DFT results

Task: estimate the PBEsol result for a (10-10) surface slab of Li3LaBi2 (about 12 Å thick, with Cu for the outermost Li).
Answer: electron affinity 4.36 eV

Q: What does r2SCAN+rVV10 give for a 2D sheet of thallium(I) oxide (space group R-3m) (1 layer)?
A: The electron affinity is 3.86 eV.

Q: What does HSE06@PBE give for the (11-20) face of CdZnSeTe (space group R3m) (8.6 Å film)?
A: The electron affinity is 3.74 eV.

Q: What does PBE+D3(BJ) give for a 2D sheet of Sb2SSeTe (space group R3m) (1 layer) (remark: doubtful)?
A: The electron affinity is 4.44 eV.

Task: estimate the RPBE result for the (001) face of GeSiO4 (space group P2/c) (7.0 Å film).
Answer: electron affinity 4.31 eV

Task: estimate the HSE06 result for a 2D sheet of Bi2Sb2Se2STe3 (remark: doubtful).
Answer: electron affinity 4.60 eV

Q: What does LDA give for the (100) surface of Ag2Se (space group Cmcm) (9.0 Å film)?
A: The electron affinity is 4.92 eV.

Q: What does LDA give for the (100) face of In3GaTe4 (space group I-42m) (8.2 Å film)?
A: The electron affinity is 4.73 eV.